r2SCAN meta-GGA predicts that tetragonal Sc₂Pt₂In in P4/mbm, No. 127 (along: 1 0 0) has an ideal tensile strength of 11.7 GPa and a tensile strain at the peak stress of 24 %.
r2SCAN meta-GGA gives cubic ReCo₂Be₂₀ in Fd-3m, No. 227 (along: 1 0 0) an ideal tensile strength of 38.4 GPa and a tensile strain at the peak stress of 28 %.